Calculated properties

Calculations on Mg2Pt2Zn [Immm] with r²SCAN yield a platinum electric field gradient (V_zz) of -41.3 ×10²¹ V/m² and a (V_xx − V_yy)/V_zz at the Pt site of 0.45.